Calculated properties

second transition state in the aqueous cleavage of the Si-Sb bond of Si(OH)3-SbH2 (a cluster model of antimony-doped silicon) by HF2⁻, 3 further explicit waters, etchant at 1 mol/L, associative path; at this point: Si-Sb breaks; B3LYP-D4/C-PCM; interatomic distance r(Si-Sb) for the bond to the departing group 3.137 Å; imaginary frequency (absolute value) 82 cm^-1
third transition state in the aqueous cleavage of the Si-Sb bond of SiF3-SbH2 (a cluster model of antimony-doped silicon) by F⁻, 3 further explicit waters, etchant at 1 mol/L, associative path; at this point: Si-Sb breaks; B3LYP-D4/C-PCM; interatomic distance r(Si-Sb) for the bond to the departing group 3.640 Å; imaginary frequency (absolute value) 51 cm^-1